DFT results

Within LDA, TaSnS4 in P2/m (remark: doubtful: it includes the strain energy of another functional's geometry) is found to have an energy of formation of -0.8 eV per atom.